Calculated properties

Within G0W0@ωB97X-D3(BJ)//ωB97X-D3(BJ), gaseous OF2 (name: oxygen difluoride) (remark: not checked against measurements) is found to have a binding energy of occupied level 6 (counted from the highest, with levels of like energy grouped) of 21.2 eV, a binding energy of occupied level 7 (counted from the highest, with levels of like energy grouped) of 30.4 eV and a binding energy of occupied level 8 (counted from the highest, with levels of like energy grouped) of 39.0 eV.